| formula | system | theory | remark | change in adsorption energy from the clean surface (positive if weaker) [eV] |
|---|---|---|---|---|
| (CH3)3CNH2 adsorbed on Ir(111) precovered with 1.9 (MeCp) per nm² | 1.61 nm² cell | RPBE//rev-vdW-DF2 | the same calculation in rev-vdW-DF2 missed its lab check on clean surfaces; the clean surface's cell may differ in width | 0.55 |
| adsorbed MoO2I2 on Mo(321) with preadsorbed B at 16.2 atoms/nm² | slab cell with a surface area of 1.11 nm² | optB88-vdW//rev-vdW-DF2 | the same calculation in rev-vdW-DF2 missed its lab check on clean surfaces; it may split as it lands; the search may have missed a lower arrangement of the layer; the clean surface was searched harder than the layer | 3.26 |
| CH3CH2OH adsorbed on Ru(0001) precovered with 1.3 hfac per nm² | 1.59 nm² cell, hfac: hexafluoroacetylacetonate | r2SCAN+rVV10//rev-vdW-DF2 | the same calculation in rev-vdW-DF2 missed its lab check on clean surfaces; the clean surface's cell may differ in width | -0.48 |